Calculated properties

compound, space group, case, method, Bader charge of the K atom (defect charge +1) [e]
galena (lead monosulfide), "Fm-3m, No. 225", K interstitial defect, r²SCAN+rVV10, 0.69